r2SCAN+rVV10 gives the reaction Si-H + HF → Si-F + H2 of one molecule with one Si-H bond in amorphous silicon nitride with excess silicon and 13 at.% incorporated H (SiN:H, simulated as Si52N56H16) (at one 1.47 Å bond picked for a low transition state, with the attacked Si bonded to 1 H and 3 N, and the leaving H to 1 Si, with the molecule beside it, before it reacts) (remark: the glass is a bond-switching model) an attacked-Si Bader charge of 2.99 e, a Bader charge on the leaving H atom of -0.64 e, an atoms-in-molecules (AIM) net charge of the molecule's fluorine of -0.81 e and a transferred-H Bader charge of 0.67 e. r2SCAN+rVV10 predicts that a free-standing α-Al2O3(0001) thin film (corundum, R-3c, 8 cation layers) (indexing cell: 4.8 × 4.8 × 13.0 Å, adsorbates: none) (remark: not checked against measurements) has a mean cation–anion bond length in cation layer 1 (numbered from the surface, average of the two faces) of 1.798 angstrom, a mean cation–anion bond length in cation layer 2 (numbered from the surface, average of the two faces) of 1.901 angstrom, a mean cation–anion bond length in cation layer 3 (numbered from the surface, average of the two faces) of 1.903 angstrom and a mean cation–anion bond length in cation layer 4 (numbered from the surface, average of the two faces) of 1.898 angstrom. ωB97M-V/SMD//B3LYP-D4 with 12 explicit outer waters gives aqueous [WOF(OH)2(H2O)2] (octahedral, doublet) a sum of IAO charges on the outer-shell water molecules of 0.20 e. harmonic transition-state theory on RPBE//rev-vdW-DF2 gives the surface reaction SiH3N(CH3)2* → SiH2N(CH3)2* + H* on the Ni-terminated δ-Ni2Si(100) surface (axes b < a < c) (remark: it probably has a faster way to split) a log10 of the forward rate coefficient in s⁻¹ at 200 °C of 13.0, a log10 of the forward rate coefficient in s⁻¹ at 300 °C of 13.1, a log10 of the forward rate coefficient in s⁻¹ at 400 °C of 13.1, a log10 of the reverse reaction rate per site in s⁻¹ at unit coverages and 300 °C of 7.4 and a log₁₀ of the surface reaction probability per collision from the gas phase at 300 °C of 0.0. DFT-HSE06 gives the W interstitial in 4H-silicon carbide (space group P6_3mc) (4H polytype, charge +1, spin 1/2, about C3v symmetry, nucleus: Si with 4 C at 1.86 to 1.89 Å, 4.93 Å from the atom with the most spin, mean of 3 alike) (remark: the isotropic part lacks core polarization) a Si-29 contact hyperfine constant of -6.04 MHz and an axial spin-dipolar term b of the ²⁹Si A-tensor (A∥ = a_iso + 2b) of -0.37 MHz. rev-vdW-DF2 gives Al(CH3CH(CH2)CH3)3Cl* → Al(CH3CH(CH2)CH3)3* + Cl* on the Al/Ni-terminated NiAl(110) surface (remark: this method missed its lab check) an E_TS − E_IS, with the adsorbed reactant as initial state of 0.47 eV. optB88-vdW//rev-vdW-DF2 predicts that CH3C(C)C(CH)CH3* → CH3C(C)C(C)CH3* + H* on Ru(0001) (remark: not checked against measurements) has an energy change of the surface reaction, each species adsorbed on its own of -0.24 eV. ωB97M-V//ωB97X-D3(BJ) predicts that gaseous C2HF3 (name: trifluoroethylene) (remark: the ion is at best metastable) has a C 2p weight in the excess-electron MO of the relaxed anion of 63 %, a C 2s weight in the excess-electron MO of the relaxed anion of 13 %, a F 2p weight in the excess-electron MO of the relaxed anion of 12 %, an excess-electron orbital weight outside the occupied free-atom shells (relaxed anion) of 12 % and a root-mean-square radius of the excess electron's orbital at the optimized anion geometry of 1.8 angstrom. ωB97M-V//ωB97X-D3(BJ) gives the reaction WHF2(g) + e⁻ → WHF⁺(g) + F(g) + 2e⁻ (remark: not checked against measurements; a ground state's spin is unsure) a minimum energy thermochemically required for the reaction at 0 K of 14.15 eV. ωB97M-V//ωB97X-D3(BJ) gives the reaction SiF2(g) + e⁻ → SiF⁻(g) + F(g) (remark: not checked against measurements) a minimum energy thermochemically required for the reaction at 0 K of 5.92 eV. LAK on r2SCAN geometries predicts that an O atom (bonded to 1 In, 1 Ga and 1 Zn; 2.78 Å from the defect) at an O vacancy holding one H (charge -1; as H on metal; the missing O was bonded to 3 In and 1 Ga; nearest metals Ga at 1.5 Å, Zn at 1.9 Å, Ga at 2.2 Å, Zn at 3.2 Å and Ga at 3.3 Å) in InGaZnO4 (amorphous) (remark: such values missed their lab check; a learned potential made the glass; metals trap two of the electrons, and in HSE06 such forms are almost never as stable as charge +1) has a ¹⁷O quadrupole coupling constant (C_Q) of 4.94 MHz. r2SCAN+rVV10 gives an orthorhombic (Pca2_1) Hf0.5Zr0.5O2(001) ferroelectric capacitor with Ta-terminated TaN(111) electrodes at zero bias (6 cation planes thick, ordered alloy, rock-salt TaN strained to fit the film, abrupt single-domain model, polarization counted from cubic fluorite, planes counted from the interface that the polarization points away from) (remark: not checked against measurements; an electrode reconstructed) a polar cation–anion off-centring along the film normal in cation layer 2 of 0.32 angstrom, a polar cation–anion off-centring along the film normal in cation layer 3 of 0.33 angstrom, a polar cation–anion off-centring along the film normal in cation layer 4 of 0.34 angstrom and a polar cation–anion off-centring along the film normal in cation layer 5 of 0.33 angstrom. HSE06 on r2SCAN geometries gives an O atom (neighbours Ga at 1.81 Å (which has 3 O), In at 2.09 Å (6 O), In at 2.20 Å (6 O); 3.06 Å from the defect) at an O vacancy (charge +1; the missing O was bonded to 1 In and 2 Ga; nearest metals Ga at 1.6 Å, Ga at 1.7 Å, In at 2.6 Å, Ga at 3.3 Å and In at 3.7 Å) in amorphous ternary oxide containing indium and gallium in a mole ratio of 1 to 5 (remark: not checked against measurements; a learned potential made the glass; this form is never the stable one in HSE06) an A_iso(¹⁷O) of -25.1 MHz, a smallest-magnitude ¹⁷O A-tensor principal component of -16.0 MHz, an intermediate-magnitude principal value of the ¹⁷O hyperfine tensor of -16.6 MHz and a largest-magnitude principal value of the ¹⁷O hyperfine tensor of -42.7 MHz. DFT-r2SCAN predicts that the N interstitial in monoclinic hafnium oxide (space group P2_1/c) (net magnetization 0 μB (q = -1), 1 μB (q = -2)) (remark: one charge is never the lowest (negative U); such energies were too low in their lab check) has a vertical electron photoionization energy of the defect in charge state -2 of 3.74 eV. DFT-r2SCAN predicts that an O atom (bonded to 2 In and 2 Zn; to 2 In and 1 Zn without the defect; 3.67 Å from the defect) at an O vacancy holding one H (charge -1; as H on metal; the missing O was bonded to 1 In, 1 Ga and 1 Zn; nearest metals Ga at 2.1 Å, Zn at 2.3 Å, Zn at 3.1 Å, In at 3.4 Å and Zn at 3.5 Å) in amorphous indium gallium zinc oxide with an atomic ratio of In:Ga:Zn = 1:3:6 (remark: such values missed their lab check; a learned potential made the glass; it may ionize in a larger cell; metals trap two of the electrons, and in HSE06 such forms are almost never as stable as charge +1; the sign means little, as η is near 1) has a ¹⁷O quadrupole coupling constant (C_Q) of -2.26 MHz and an EFG asymmetry parameter η of 0.93. DFT-PBEsol gives B migration by the interstitial mechanism in diamond cubic Si (space group Fd-3m) (path: the lowest for long-range travel, charge +1) a migration barrier of 1.21 eV. r2SCAN+rVV10 gives one Ar atom in amorphous Si4O5N2 (at one cell's lowest site, centred 3.15 Å from the nearest atom of the undisturbed glass, closest contact Ar to O 3.17 Å) (remark: not checked against measurements; a learned potential made the glass) an incorporation energy E_inc (free-gas reference, negative means bound) of -0.27 eV and a ZPE correction to E_sol of 0.01 eV. DFT-r2SCAN predicts that an O atom (bonded to 2 In and 2 Zn; 3.56 Å from the defect) at interstitial H (charge -1; as a hydroxyl; nearest metals In at 2.6 Å, In at 2.6 Å, Zn at 2.7 Å, Zn at 2.8 Å and Zn at 3.0 Å) in amorphous indium gallium zinc oxide with an atomic ratio of In:Ga:Zn = 2:1:2 (remark: not checked against measurements; a learned potential made the glass; it may ionize in a larger cell; metals trap two of the electrons, and in HSE06 such forms are almost never as stable as charge +1; includes a lasting rearrangement of the glass; without the cell's charged background, about 0.2 eV higher per unit of positive charge; with the core hole its sign may differ) has an O 1s binding energy shift without final-state effects, relative to the O average in the defect-free film of 0.14 eV and an O 1s BE shift (initial state only, same atom, defective minus pristine) of 0.34 eV. DFT-HSE06 predicts that B at the Ge position in hexagonal germanium dioxide (charge +1, spin 1, about C1 symmetry, nucleus: O with 1 B at 1.48 Å and 1 Ge at 1.83 Å, 2.4 Å from the atom with the most spin) (remark: a lower, rearranged state exists) has an a_iso(¹⁷O) of -22.0 MHz, an electron–nuclear dipolar coupling constant T for ¹⁷O (A∥ = A_iso + 2T) of -44.9 MHz, a nuclear quadrupole coupling constant of ¹⁷O of 8.66 MHz, an EFG asymmetry parameter η of 0.70, an atomic spin population (Voronoi partitioning) of 0.566 electrons and an atomic s spin population ρ_s (PAW sphere) of 0.010 electrons. DFT-r2SCAN gives a Ga atom (neighbours O at 1.82, 1.86, 1.88 and 1.88 Å; nearest metal Ga at 2.82 Å; 4.3 Å from the defect) at an O vacancy (charge +1; the missing O was bonded to 1 In and 3 Ga; nearest metals Ga at 1.8 Å, Ga at 2.1 Å, Ga at 2.5 Å, In at 2.5 Å and Ga at 3.2 Å) in amorphous indium gallium zinc oxide with an atomic ratio of In:Ga:Zn = 1:4:1 (remark: a learned potential made the glass; this form is never the stable one in HSE06) a s contribution to the local spin moment in the PAW sphere of 0.001 electrons, an α minus β p-electron population in the atom's PAW sphere of 0.001 electrons and a d-orbital spin population in the atom's PAW sphere of 0.001 electrons. LAK on r2SCAN geometries predicts that an O atom (of a hydroxyl; neighbours Zn at 1.99 Å (which has 4 O), In at 2.19 Å (4 O), In at 2.35 Å (6 O); H at 1.010 Å; 1.01 Å from the defect) at an O vacancy holding two H (charge +2; as one H on metal and a hydroxyl; the missing O was bonded to 2 In and 1 Zn; nearest metals Zn at 1.9 Å, In at 2.0 Å, In at 2.3 Å, In at 3.2 Å and In at 3.4 Å) in amorphous ternary oxide containing indium and zinc in a mole ratio of 1 to 1 (remark: such values missed their lab check; a learned potential made the glass) has a ¹⁷O quadrupole coupling constant (C_Q) of -4.24 MHz and an EFG asymmetry parameter η of 0.46. r2SCAN on r2SCAN+rVV10 geometries gives an N atom (in N2; bonded to N) of reacted N2O (split into N2 (on Ta) and O (on Ta)) on distorted form of the adsorbate-free c-TaN(100) surface (coverage 0.65 × 10¹⁴ cm⁻²) (remark: the thin slab distorts; the surface is metastable, as it has a lower form; other products may be lower) a ground-state partial charge on N from Bader analysis of 0.28 e, a Bader charge of N with the core hole (hole charge included) of -0.68 e and a number of electrons gained by the adsorbate on core-hole formation from Bader analysis, which overestimates the charge transfer of 1.14. rev-vdW-DF2 gives an intralayer Se interstitial in free-standing monolayer GaSe a favored charge state with the Fermi energy at the gap centre of 0.00 e. DFT-r2SCAN predicts that an O atom (bonded to 3 In; 3.74 Å from the defect) at an O vacancy (charge +2; the missing O was bonded to 3 In; nearest metals In at 1.9 Å, In at 2.2 Å, In at 2.6 Å, In at 3.5 Å and In at 3.7 Å) in amorphous indium gallium zinc oxide with an atomic ratio of In:Ga:Zn = 10:1:1 (remark: such values missed their lab check; a learned potential made the glass; the structure isn't a minimum in HSE06; includes a lasting rearrangement of the glass) has a ¹⁷O quadrupole coupling constant (C_Q) of 3.81 MHz and an EFG asymmetry parameter η of 0.72.